Simulation summary

| Crystal | Symmetry | System | Method | Remark | Result |
|---|---|---|---|---|---|
| α-quartz silica | - | complex of Na at an interstitial site and N incorporated on the O sublattice, charge -1, spin 1/2, about C1 symmetry, nucleus: O with 2 Si at 1.60 to 1.66 Å, 1.66 Å from the atom with the most spin | PBEsol on HSE06 geometries | this charge is never the stable one | isotropic ¹⁷O hyperfine coupling a -33.8 MHz; axial ¹⁷O hyperfine coupling b (A∥ = a + 2b) -3.87 MHz; quadrupole coupling eQVzz/h of ¹⁷O -5.15 MHz; net spin on the atom (in its Voronoi cell) 0.033 electrons |
| aqueous species Pd(C2H8N2)2²⁺ | - | square planar, singlet, ligand bound by 4 amine N; ligand, in any protonation state: ethylenediamine | B3LYP-D4/C-PCM with no outer waters | - | N-H bond length of the most positive H 1.024 Å; zero-point energy 612.3 kJ/mol; coordination number of Pd 4 |
| monoclinic hafnium oxide | - | complex of Li at an interstitial site and Sr incorporated on the Hf sublattice, defect charge 0, electron spin 1/2, point symmetry ~C1 | r2SCAN on HSE06 geometries | this charge is never the stable one | net spin on all the Hf atoms -0.03 electrons; net spin on all the Li atoms 0.00 electrons; net spin on all the O atoms 1.02 electrons; net spin on all the Sr atoms 0.01 electrons |
| Si2H6 adsorbate on the NiSi(111) slab with mixed Ni–Si termination and a pre-existing Cl adlayer of 6.9 atoms/nm² | - | supercell area of 1.16 nm² | rev-vdW-DF2 | - | net Bader charge on the adsorbate 0.16 e; work function change on adsorption -0.42 eV; highest harmonic wavenumber of the adsorbate 2191 cm-1 |
| a-InZnO (In:Zn = 5:1) | - | O atom (of a hydroxyl; neighbours In at 2.23 Å (which has 5 O), In at 2.23 Å (5 O), In at 2.27 Å (6 O); H at 0.988 Å; 0.99 Å from the defect) at interstitial H (charge +1; as a hydroxyl; nearest metals In at 2.6 Å, In at 2.8 Å, In at 2.9 Å, In at 2.9 Å and In at 3.1 Å) | r²SCAN | not checked against measurements; a learned potential made the glass; without the cell's charged background, about 0.2 eV higher per unit of positive charge; with the core hole its sign may differ | initial-state O 1s binding-energy shift (relative to its element's mean in the defect-free film) 1.20 eV; initial-state O 1s binding-energy shift (relative to the same atom without the defect) 1.33 eV |
| amorphous ZnSnO3 | - | reaction Zn-O + H2 → Zn-H + H-O of one molecule with one Zn-O bond, at one 2.07 Å bond picked as typical, with the attacked Zn bonded to 4 O, and the leaving O to 3 Zn and 1 Sn at angles of 80°, 109° and 125° to the bond, in the product | r2SCAN+rVV10 | a learned potential made the glass; other bonds change too; reducing the cations instead may be far more favourable | Bader charge of the attacked Zn 1.25 e; Bader charge of the leaving O -1.28 e; Bader charge of the molecule's attacking H -0.34 e; Bader charge of the transferred H 0.59 e |
| HF adsorbed at 1.0 nm⁻² on fluorinated bixbyite Y2O3(111) bearing 3.1 bridge-bonded F per nm² | - | 1.94 nm² supercell | HSE06//r2SCAN+rVV10 | - | highest occupied level of the slab's upper half (relative to vacuum) -6.59 eV; lowest unoccupied level of the slab's upper half (relative to vacuum) -1.35 eV |
| fluorine substituting for oxygen in amorphous indium gallium zinc oxide (In:Ga:Zn = 1:3:2) | - | O site originally coordinated by two Ga at 1.84 and 1.85 Å and one Zn at 1.99 Å | DD-PBE0 | a learned potential made the glass; not checked against measurements; one site in one model; one of its charges may have a lower form; the ion has left its site, so it's more like an interstitial near a neutral vacancy; it settled at another place or with other bonds | transition level below conduction band (+1/-1) 0.10 eV |
| zircon-type hafnium silicate | - | complex of La incorporated on the Hf sublattice and Al incorporated on the Si sublattice, charge -1, spin 1/2, about C1 symmetry, nucleus: O with 1 Si at 1.64 Å and 2 Hf at 2.13 to 2.27 Å, 2.59 Å from the atom with the most spin | r2SCAN on HSE06 geometries | in a test radical the isotropic part was over 25% off the all-electron value | isotropic ¹⁷O hyperfine coupling a -12.9 MHz; axial ¹⁷O hyperfine coupling b (A∥ = a + 2b) -4.25 MHz |
| hafnium carbide | Fm-3m, cubic | vacancy-mediated migration of Mo, replacing hafnium, with a hafnium-site vacancy as its partner | r²SCAN | - | Bader charge of Mo (in the lowest state) 1.41 e; magnetic moment of Mo (in the lowest state) 0 μB; relaxation volume (in the lowest state) -2.5 Å³; shortest Mo-C distance (in the lowest state) 2.02 Å |
| the reaction cyclo[CH(SiCl)CHCHCHCH]* → cyclo[CH(Si)CHCHCHCH]* + Cl* on Si/Ti-terminated Ti5Si3(0001) | - | - | harmonic transition-state theory on rev-vdW-DF2 | this method missed its lab check on barriers; the program warned about an electronic state | log10 of the forward rate constant in s⁻¹ (200 °C) 12.3; log10 of the forward rate constant in s⁻¹ (300 °C) 12.4; log10 of the forward rate constant in s⁻¹ (400 °C) 12.4; log10 of the backward rate constant in s⁻¹ (300 °C, per site at unit coverages) 1.4 |
| CH3CHOH on Rh(111) with 3.0 preadsorbed CH2CHCH2 per nm² | - | supercell area of 1.01 nm² | optB88-vdW//rev-vdW-DF2 | the same calculation in rev-vdW-DF2 missed its lab check on clean surfaces | formation energy (against CH4(g), H2O(g) and H2(g)) 1.65 eV; change in adsorption energy from the clean surface (positive if weaker) 0.40 eV |
| interstitial O atom close to the interface of HfO2/SiO2 with Si0.75Ge0.25(001) pseudomorphically strained to Si | - | a-SiO2 region, 0.9 Å from interface 1 (top face of Si0.75Ge0.25(001) facing SiO2), 2×Si at q = 0, 2×Si at q = -2 | HSE | one site in one model; one charge is only metastable; its rebonding leaves an atom further out short of a bond; the defect moves or rebonds away from this site; not converged with the cell's size; its depth differs with its charge; this method missed its lab check; includes rebonding | mass-weighted displacement ΔQ between the charge states (0/-2) 24.8 amu^½ Å |
| reaction SiH4* + F* → SiH3* + HF* on Si-terminated MnP-type RhSi(011) (axes b < a < c) precovered with 10.1 F per nm² | - | supercell area of 1.58 nm² | rev-vdW-DF2 | the layer has a lower arrangement that the search missed; the barrier may be too high, as the path starts above the reactants' lowest state; the surface itself rearranges; the layer rearranges into a lower form than its reference; may include a further rebuilding of the surface | Si-H distance in the transition state (breaking bond) 2.06 Å; H-F distance in the transition state (forming bond) 1.41 Å; magnitude of the transition state's imaginary frequency (rigid slab) 1008 cm-1; net Bader charge on the adsorbate in the transition state -0.08 e; zero-point correction to the forward barrier -0.09 eV |
| CH3CHO adsorbed on RuAl(110) exposing both Al and Ru atoms | - | - | rev-vdW-DF2 | - | C-O bond length within the adsorbate 1.38 Å |
| single Mo atom adsorbed at the B step edge (triangular microfacet) of Re(0001) | - | - | r2SCAN+rVV10 | - | energy at the step's foot relative to the terrace -0.815 eV |